{"formula": "PtCeSi", "sg": "I41md", "case": "3 GPa", "xc": "HSE06", "average DOS within approximately ±0.2 eV of the Fermi level [states/eV per atom]": 0.771}